Computed values

According to SG4, Al(Ru)^0 (site 2 of 3) in Ta2Ru5Al3 (P-1) (calculated in a cell of 30 atoms) has a density of states within about 0.4 eV of the Fermi level of 0.332 states/eV per atom.

According to DFT-HSE06, Co substituting for Pt (next to 8 Al, 1 Cu, 4 Ni and 1 Pt) in Pt2Ni3CuAl6 (Cm) (1 in 6) has a density of states within about 0.4 eV of the Fermi level of 0.249 states/eV per atom.

At the rMS-RPBEl level, SnNb2MoS8 (P3m1) shows a density of states within about 0.4 eV of the Fermi level of 0.275 states/eV per atom, a spin polarisation near the Fermi level of -28.42 % and a largest spin moment on one atom of 0.469 μB.

According to MS-PBEl, Ti3ZnCN (P-3m1) has a density of states within about 0.4 eV of the Fermi level of 0.438 states/eV per atom.